With r2SCAN+U, we obtain for CaV₂P₂O₈ (No. 15) a D_calc of 3.45 g cm⁻³ and a formation energy with respect to competing phases of 36 meV per atom.
Calculations on Zr2CS MAX phase (P63/mmc) with r2SCAN yield a D_calc of 6.06 g cm⁻³, a formation energy with respect to competing phases of -55 meV per atom, a cohesive energy of the solid of 7.03 eV per atom and a density of states at the Fermi level of 0.17 per eV per atom. Experiment gives it a density of 6.2 g/cm³.
With r2SCAN, we obtain for scandium iridium oxide (Sc₂IrO₆) (No. 150) a D_calc of 5.97 g cm⁻³, a formation energy with respect to competing phases of 25 meV per atom and a cohesive energy of the solid of 6.02 eV per atom.
With r2SCAN, we obtain for samarium copper oxide (SmCuO₂) (No. 166) a D_calc of 6.20 g cm⁻³ and a formation energy with respect to competing phases of 35 meV per atom.
Calculations on Ga₈As₇P (No. 216) with HSE06 yield a D_calc of 5.11 g cm⁻³ and a formation energy with respect to competing phases of 4 meV per atom.
With r2SCAN, we obtain for yttrium indium oxide (Y₃InO₆) (No. 206) a D_calc of 5.47 g cm⁻³, a formation energy with respect to competing phases of 30 meV per atom and a cohesive energy of the solid of 6.52 eV per atom.
With r2SCAN, we obtain for actinium aluminum oxide (AcAlO₃) (No. 221) a D_calc of 8.70 g cm⁻³, a formation energy with respect to competing phases of -112 meV per atom and a cohesive energy of the solid of 6.72 eV per atom.
Calculations on tungsten cobalt boride (W₂Co₂₁B₆) (No. 225) with r2SCAN yield a D_calc of 9.85 g cm⁻³, a formation energy with respect to competing phases of 23 meV per atom, a cohesive energy of the solid of 5.39 eV per atom and a density of states at the Fermi level of 0.76 per eV per atom.
Calculations on copper molybdenum oxide (Cu₄Mo₅O₁₇) (No. 2) with r2SCAN+U+rVV10 yield a D_calc of 5.37 g cm⁻³ and a formation energy with respect to competing phases of 29 meV per atom.
Calculations on the Sr-Ni compound Sr₆Ni (No. 62) with PBEsol yield a D_calc of 3.08 g cm⁻³, a formation energy with respect to competing phases of 1 meV per atom and a density of states at the Fermi level of 0.71 per eV per atom.
With r2SCAN, we obtain for tin vanadium oxide (SnVO₂) (No. 12) a D_calc of 6.17 g cm⁻³, a formation energy with respect to competing phases of 129 meV per atom, a cohesive energy of the solid of 5.29 eV per atom and a density of states at the Fermi level of 0.15 per eV per atom.
With r2SCAN, we obtain for Na₂Sb₂C₂O₄F₆ (No. 15) a D_calc of 3.68 g cm⁻³, a formation energy with respect to competing phases of 29 meV per atom and a cohesive energy of the solid of 4.55 eV per atom.
With r2SCAN+U, we obtain for cesium nickel fluoride (Cs₆Ni₅F₁₆) (No. 64) a D_calc of 4.80 g cm⁻³ and a formation energy with respect to competing phases of 3 meV per atom.
Calculations on lithium chromium oxide (Li₃CrO₄) (No. 19) with r2SCAN+U yield a D_calc of 2.67 g cm⁻³ and a formation energy with respect to competing phases of 6 meV per atom.
With r2SCAN+rVV10, we obtain for pyrite-type ZnSe2 (Pa-3) a D_calc of 6.01 g cm⁻³, a formation energy with respect to competing phases of 107 meV per atom and a cohesive energy of the solid of 2.81 eV per atom.
Calculations on omega-phase Zr (no spin) with r2SCAN yield a D_calc of 6.55 g cm⁻³, a cohesive energy of the solid of 5.69 eV per atom and a density of states at the Fermi level of 0.866 per eV per atom. In experiments on Zr (P63/mmc), the cohesive energy is 611 kJ/mol (298 K). In experiments on Zr (ω, P6/mmm), the density is 6.59 g/cm³.